Computed values

Calculations on wurtzite Al$_{0.67}$Sc$_{0.33}$N with 16.7% La on the cation sublattice ((0001)-oriented film at +3% biaxial strain, single Al$_{24}$Sc$_{16}$La$_{8}$N$_{48}$ special quasirandom structure) with r2SCAN+rVV10 (remark: the same calculation in HSE06 missed its lab check) yield a calculated band gap E$_{g}$ (counting any defect levels) of 2.4 eV.
Calculations on gaseous POF2 (name: difluorooxophosphorus) with ωB97M-V//ωB97X-D3(BJ) yield a weight of O-centered 2p orbitals in the vertical-ionization hole orbital of 28 %, a weight of P-centered 3s orbitals in the vertical-ionization hole orbital of 27 %, a weight of P-centered 3p orbitals in the vertical-ionization hole orbital of 22 %, a weight of F-centered 2p orbitals in the vertical-ionization hole orbital of 16 %, a contribution from outside the free atoms' occupied shells to the orbital emptied by vertical ionisation of 7 % and an RMS radius of the orbital vacated by vertical ionization of 1.5 Å.
With r2SCAN+rVV10, we obtain for 12.5 cat.% Al-doped monoclinic (P21/c) HfO$_{2}$ with charge-compensating vacancies on 3.12% of the oxygen sites and the dopants filling consecutive cation planes perpendicular to the c axis of the polar phase (fully relaxed Hf$_{28}$Al$_{4}$O$_{62}$ supercell) (remark: not checked against measurements) an energy relative to the polar orthorhombic Pca2_1 phase of -25.8 meV per formula unit.
With r2SCAN+SOC + Boltzmann transport with a constant mean free path, we obtain for LiPt2 in Fd-3m (r2SCAN structure) (remark: the same calculation in r2SCAN missed its lab check) an initial slope dρ_H/dB of the ordinary Hall resistivity at 295 K (negative if electron-like) of 1.67 ×10⁻¹⁰ m³/C.
Calculations on the Si_C defect near the polar-face SiO$_{2}$/4H-SiC interface (SiO$_{2}$ on C-face 4H-SiC(000-1), interface 2, 0.4 Å deep in the 4H-SiC, site with 4 Si neighbours) with HSE06 (remark: one site in one model; this method missed its lab check) yield an isotropic 29Si hyperfine parameter at the most spin-polarized atom in charge state +1 of -16.7 MHz.
With r2SCAN on r2SCAN+rVV10 geometries, we obtain for the adsorbed product of the step O-Zr(NEtMe)3* + H2O → O-Zr(NEtMe)2(OH)* + HNEtMe (earlier: Zr(NEtMe)4 binds at O-H and loses NEtMe as HNEtMe) on hydroxylated monoclinic ZrO2(-111), with 4.5 bridging OH per nm² (coverage 0.75 per nm²) (remark: the product may have lower forms) a ΔE$_{vac}$ relative to the adsorbate-free surface of -0.37 eV.
Calculations on the gas-phase reaction Nb(CH3O)5 → Nb(CH3O)3(HCHO) + CH3OH with transition-state theory on r2SCAN-D4//PBE0-D3(BJ) with Lindemann falloff (remark: the same calculation in ωB97M-V missed its lab check on main-group rates; the saddle lies below the separated products) yield a log10 k(T, p) in s⁻¹ for T = 300 °C, p = 100 Pa, bath gas N$_{2}$ of -2.9.
Calculations on an adsorbed Cp layer on the Si-terminated CoSi$_{2}$(111) surface (A = 1.49 nm²) with optB88-vdW//rev-vdW-DF2 (remark: not checked against measurements; the thin slab's top layer has slid) yield an E$_{form}$ per adsorbate (mean, 3.4 nm⁻², reference states CH$_{4}$(g), H$_{2}$(g)) of 5.54 eV.
With HSE06 ΔSCF on r2SCAN+rVV10 geometries, we obtain for a C atom (bonded to 3 H and N; one of 8 alike) of intact adsorbed Hf(NMe2)4 on hydroxylated m-HfO$_{2}$(-111) slab with 2.3 singly coordinated and 2.3 bridge-bonded OH groups per nm² of surface (areal coverage of 0.76 per square nanometer) (remark: its lab check passed, but had no case like this; at best metastable, as a reacted form is lower) a C 1s binding energy (referenced to the vacuum level of the adsorbate-free surface, calibrated to one measured line) of 290.23 eV.
With PBEsol ΔSCF on r2SCAN+rVV10 geometries, we obtain for a surface Mo atom (bonded to O and 10 Mo, and to Cl of the adsorbate; 1.1 Å below the adsorbate-free surface's top heavy atom) beside intact adsorbed AlMe2Cl on Mo(110), with half a layer of O in threefold hollows (2×1) (coverage 0.89 per nm²) (remark: its lab check passed, but had no case like this; at best metastable, as a reacted form is lower) a BE(Mo 3d5/2) relative to the Fermi edge with single-line experimental calibration of 228.14 eV and a ΔE$_{B}$(Mo 3d5/2) relative to the substrate line of 0.24 eV.
With rev-vdW-DF2, we obtain for W replacing one Ni atom at a depth of 3.8 Å in Ni-terminated δ-Ni$_{2}$Si(100) (lattice parameters b < a < c) (remark: this method missed its lab check on pure metals; the clean slab may be magnetic) a substitution energy of W for Ni relative to solid W and ferromagnetic bulk Ni of 1.86 eV.
With rev-vdW-DF2, we obtain for EtCp adsorbed on Al/Ir-terminated IrAl(110) a q$_{ads}$ (Bader) of -0.37 e, a ΔΦ (after minus before adsorption) at one adsorbate per 1.02 nm² of -0.83 eV and an ω$_{max}$ of the adsorbate (harmonic) of 3107 cm⁻¹.
Calculations on Cu on Si's site in α-quartz SiO2 in P3221 (in its lowest form at each charge) with DD-r2SCAN (remark: the supercell may bias an open shell's anisotropy; not checked against measurements) yield a lowest eigenvalue of the elastic dipole tensor in charge state -2, with the Fermi level at the VBM (positive for lattice expansion) of 0.5 eV, an intermediate principal value of the elastic dipole tensor (positive = expansive) for charge state -2, Fermi level at the VBM of 0.9 eV and a maximum principal elastic dipole, charge -2, E$_{F}$ − E$_{VBM}$ = 0 (positive for expansion) of 7.3 eV.
With ωB97M-V//ωB97X-D3(BJ), we obtain for the gas-phase dissociation AlMeEt⁺ → AlMe + C2H5⁺ (remark: not checked against measurements) an energy change on dissociation at 0 K of 3.56 eV.
Calculations on the intrinsic stacking fault on (111) in CdS in F-43m with r2SCAN yield a fault energy per unit area of -11.5 mJ/m² and an unrelaxed fault energy of -11.4 mJ/m².
With PBE0-D3(BJ)//ωB97X-D3(BJ), we obtain for the gas-phase dissociative ionization e⁻ + isoprene → CH3CCH2 + C2H3⁺ + 2 e⁻ (parent molecule: 2-methyl-1,3-butadiene) a reaction threshold energy from thermochemistry at 0 K of 13.39 eV.
With r2SCAN, we obtain for a Fe dopant on a Sc site in Al$_{7}$ScN$_{8}$ in Cm, no. 8 (chemically ordered alloy) (remark: this charge state isn't settled) a shortest Fe–N separation, defect charge +2 of 1.83 Å and a Δr(Fe) from the lattice site, q = +2 of 0.02 Å.
With ωB97M-V//ωB97X-D3(BJ), we obtain for the breakup of free SiF$_{2}$(OH)$_{2}$⁺ into the OH⁺ fragment ion and its neutral partner SiF$_{2}$(OH) (remark: not checked against measurements) an energy change on dissociation at 0 K of 6.96 eV.
With ωB97M-V/SMD//B3LYP-D4, we obtain for the aqueous cleavage of the Ge-O bond of Ge(OH)3-OSiH3 (a cluster model of SiGe's oxide) by HF2⁻ with NH4⁺ (1 M pre-complexed etchant, +3 explicit H2O, associative route) (remark: this method missed its lab check; the vibrations don't confirm a saddle) a free energy at 25 °C of the third activated complex (cleavage of the Ge-O bond) with the separated reactants taken as zero of 28.6 kJ/mol.
Calculations on a P dopant on an O site in rock salt magnesium oxide (M$_{tot}$ = 1 μ_B at q = +4, M$_{tot}$ = 0 μ_B at q = +3) with DD-r2SCAN (remark: it has rearranged away from the named sites; one charge is never the lowest (negative U); an unsure charge correction) yield a configuration-coordinate difference ΔQ between the q = +4 and q = +3 equilibrium geometries of 1.44 amu^½ Å and a maximum displacement of any atom between the q = +4 and q = +3 geometries of 0.15 Å.
With LAK on r2SCAN geometries, we obtain for a Zn atom (neighbours O at 1.89, 1.90, 1.95 and 2.34 Å; nearest metal Zn at 3.05 Å; 4.89 Å from the defect) at an O vacancy (charge +1; the missing O was bonded to 2 Ga and 2 Zn; nearest metals Zn at 1.9 Å, Ga at 2.0 Å, Ga at 2.5 Å, Zn at 2.6 Å and Zn at 3.1 Å) in amorphous Ga-Zn-O with Ga:Zn = 1:1 (remark: a learned potential made the glass; this form is never the stable one in HSE06) a spin-up minus spin-down s-electron count in the atomic PAW sphere of 0.003 electrons, a n$_{p}$↑ − n$_{p}$↓ within the atomic PAW sphere of 0.003 electrons and a local d spin magnetization in the PAW sphere of 0.001 electrons.
With r2SCAN, we obtain for F_i in a melt-quenched a-InGaZnO$_{4}$ model, dT/dt = -3 K/ps during the quench (Q = -1, fluoride ion, CN = 2, F–Zn/F–Ga distances 1.89/2.09 Å) (remark: a learned potential made the glass) a harmonic wavenumber of the highest localised defect vibration (host immobilised) of 445 cm⁻¹ and an AIM charge q(F) of that atom of -0.80 e.
Calculations on interstitially dissolved O at the 53° asymmetric (12 -10 -2 3)/(-4 -6 10 13) grain boundary of hcp Ru (site no. 47 of 161 in order of increasing energy from a machine-learning potential, 0.77 solutes per nm²) with LAK + Landauer transport (remark: the same calculation in r2SCAN missed its lab check on pure metals' clean boundaries) yield a segregation-induced change in GB specific resistance of 0.050 fΩ m², a specific resistance of 0.846 fΩ m², an average reflection probability of electrons arriving from the (12 -10 -2 3) grain of 53.8 %, an average reflection probability of electrons arriving from the (-4 -6 10 13) grain of 60.8 % and a specific Landauer conductance (per unit area) of 0.6779 ×10¹⁵ S/m².
Calculations on a Rh dopant on a Si site in 4H-silicon carbide (Si(h) site, total magnetization 1 μ_B (q = 0) and 2 μ_B (q = -1)) with r2SCAN yield a configuration-coordinate difference ΔQ between the q = 0 and q = -1 equilibrium geometries of 0.69 amu^½ Å and a maximum displacement of any atom between the q = 0 and q = -1 geometries of 0.08 Å.
Calculations on the gas-phase dissociative ionization e⁻ + SiH3(NEt2) → SiH3 + NEt2⁺ (rearranged) + 2 e⁻ with ωB97M-V//ωB97X-D3(BJ) (remark: not checked against measurements) yield a reaction threshold energy from thermochemistry at 0 K of 8.87 eV.
Calculations on one HCl molecule in hydrogenated amorphous SiC with 42 atomic percent hydrogen (simulated as Si$_{40}$C$_{44}$H$_{60}$) (most stable location in one simulation box, center-to-nearest-atom distance in undisturbed glass: 2.44 Å, shortest H···H contact: 1.39 Å) with r2SCAN+rVV10 (remark: not checked against measurements; the glass is a bond-switching model; for the intact gas, which may also react with the glass) yield an incorporation energy E$_{inc}$ (free-gas reference, negative means bound) of -0.31 eV and a zero-point energy (ZPE) contribution to the energy of solution of 0.04 eV.
Calculations on O-vacancy defect near the interface of an amorphous HfO$_{2}$ film on amorphous InGa$_{3}$Zn$_{2}$O$_{8}$ (2.6 Å deep in the a-InGa$_{3}$Zn$_{2}$O$_{8}$ layer measured from interface 2, bonded to 1 Ga, 1 In and 1 Zn) with HSE06 (remark: one site in one model; a metastable level; the glass itself may hold the carrier; this method missed its lab check) yield a trap energy E$_{T}$ − E$_{V}$ for the +1/0 transition, with respect to the a-InGa$_{3}$Zn$_{2}$O$_{8}$ valence band of 2.38 eV, a (+1/0) charge transition level below the CBM of amorphous InGa$_{3}$Zn$_{2}$O$_{8}$ of 0.48 eV, a trap energy E$_{T}$ − E$_{V}$ for the +1/0 transition, with respect to the a-HfO$_{2}$ valence band of 2.24 eV and a (+1/0) charge transition level below the CBM of amorphous HfO$_{2}$ of 3.32 eV.
Calculations on SiH2(NMe2)2 adsorbed on bare cubic TaN(100), distorted (non-dissociative adsorption, θ = 0.65 nm⁻²) with vdW-DF2 (remark: the thin slab distorts; the surface is metastable, as it has a lower form) yield a shortest Si_ads–N_surf bond distance of 1.76 Å.
Calculations on a complex of two neighboring O_S defects, one in each S plane, in free-standing single-layer 2H-MoS$_{2}$ with rev-vdW-DF2 (remark: not checked against measurements) yield a formation energy of the neutral defect, referenced to O$_{2}$ gas and α-S of -2.85 eV.
Calculations on the ionizing collision of an electron with a free SnFBr$_{3}$ molecule producing SnBr$_{3}$ + F⁺ + 2e with CCSD(T)//ωB97X-D3(BJ) (remark: not checked against measurements) yield a reaction threshold energy from thermochemistry at 0 K of 21.95 eV.
Calculations on the gas-phase protolysis Ru(EtCp)(dmpd) + HCl → Ru(EtCp)Cl + Hdmpd (Hdmpd: 2,4-dimethyl-1,3-pentadiene, dmpd: 2,4-dimethylpentadienyl) with transition-state theory with Eckart tunneling on ωB97M-V//ωB97X-D3(BJ) (remark: this method missed its lab check on rates) yield a log10 of the per-collision reaction probability at 100 °C in the high-pressure limit of -11.4, a log10 of the per-collision reaction probability at 200 °C in the high-pressure limit of -9.8, a log10 of the per-collision reaction probability at 300 °C in the high-pressure limit of -8.9 and a log10 of the per-collision reaction probability at 400 °C in the high-pressure limit of -8.2.
With HSE06, we obtain for a Si dopant on a Ga site neighboring an As vacancy defect in zinc blende gallium arsenide (N↑ − N↓ equivalent to 0 μB at q = +2 and 1 μB at q = +1, higher-lying local minimum at q = +2) (remark: one charge is never the lowest (negative U); the pair isn't bound at some charges; one vibration describes it poorly; such values missed their lab check) a HR factor, q = +2, starting at the q = +1 geometry of 86, an effective phonon energy ħΩ in charge state +2, along the +2/+1 configuration coordinate of 11 meV, a HR factor, q = +1, starting at the q = +2 geometry of 32, an effective phonon energy ħΩ in charge state +1, along the +2/+1 configuration coordinate of 11 meV and an emission linewidth at 0 K for electron capture by the +2 charge state of 0.09 eV.